Computed values

| formula | symmetry | functional | R(450 nm) [%] | R(550 nm) [%] | R(633 nm) [%] | R(650 nm) [%] |
|---|---|---|---|---|---|---|
| L12 Al3Hf | - | DFT (r2SCAN) | 50 | 45 | 49 | 51 |
| Sr2RhP | R3m | r2SCAN+rVV10 | 42 | 43 | 54 | 58 |
| orthorhombic Pt4Mg2Si3 | No. 64 | DFT (r2SCAN) | 44 | 53 | 61 | 61 |
| Zr2AlC | R-3m | DFT (r2SCAN) | 47 | 48 | 50 | 50 |
| tetragonal Au2Er5Sb | No. 140 | DFT (r2SCAN) | 41 | 47 | 54 | 54 |
| cubic InTlAc2 | No. 225 | DFT (r2SCAN) | 67 | 65 | 68 | 68 |
| orthorhombic GaIn5Y6 | No. 65 | DFT (r2SCAN) | 63 | 61 | 61 | 61 |
| monoclinic SnLa4Te2Se | No. 10 | r2SCAN+rVV10 | 28 | 32 | 31 | 32 |
| tetragonal ZnIr3Ca2Si4 | No. 115 | DFT (r2SCAN) | 43 | 61 | 71 | 71 |
| orthorhombic Ir3RuTi4 | No. 69 | DFT (r2SCAN) | 56 | 54 | 50 | 50 |
| Ni9Zn2Ga | P4/mmm | DFT (r2SCAN) | 61 | 67 | 67 | 67 |
| orthorhombic Al2Au10Ca | No. 69 | DFT (r2SCAN) | 64 | 74 | 74 | 74 |
| tetragonal SnRuMg | No. 107 | DFT (r2SCAN) | 50 | 56 | 55 | 53 |
| Tl-1201 (CuBa2TlO5) | - | DFT (r2SCAN) | 15 | 12 | 17 | 17 |
| tetragonal ZnCuYLa | No. 99 | DFT (r2SCAN) | 57 | 50 | 51 | 52 |
| tetragonal Mo2PuSi2C | No. 123 | DFT (r2SCAN) | 49 | 50 | 52 | 52 |
| ZrSe | Pnma | DFT (r2SCAN) | 40 | 44 | 45 | 45 |
| MoMnRh2 | I4/mmm | DFT (r2SCAN) | 64 | 62 | 63 | 62 |
| orthorhombic Cu6Pd6Sr | No. 71 | DFT (r2SCAN) | 51 | 54 | 59 | 59 |
| tetragonal GaRu5W2B2 | No. 127 | DFT (r2SCAN) | 52 | 53 | 56 | 57 |
| tetragonal AgTeSe2 | No. 139 | DFT (r2SCAN) | 81 | 89 | 91 | 91 |
| hexagonal Co2SbTe2 | No. 194 | r2SCAN+rVV10 | 50 | 44 | 48 | 50 |
| orthorhombic Ga2Pt3Pd3 | No. 47 | DFT (r2SCAN) | 62 | 65 | 63 | 63 |
| monoclinic Y6Sb3TeSe2 | No. 12 | r2SCAN+rVV10 | 33 | 29 | 24 | 23 |
| orthorhombic Zn5Au3Sr2 | No. 72 | DFT (r2SCAN) | 71 | 71 | 72 | 73 |
| tetragonal NiCoLaP2 | No. 119 | DFT (r2SCAN) | 43 | 44 | 50 | 51 |
| orthorhombic PdSr2Si | No. 38 | DFT (r2SCAN) | 42 | 45 | 51 | 52 |
| orthorhombic SnCu | No. 62 | DFT (r2SCAN) | 72 | 76 | 73 | 72 |
| cubic NiMnLiGe | No. 216 | DFT (r2SCAN) | 41 | 43 | 39 | 39 |
| orthorhombic In3Zn2Ba3 | No. 63 | DFT (r2SCAN) | 52 | 45 | 48 | 50 |
| cubic InFe4Y | No. 216 | DFT (r2SCAN) | 48 | 57 | 54 | 52 |
| orthorhombic ZnNb6Ta | No. 38 | DFT (r2SCAN) | 57 | 65 | 67 | 67 |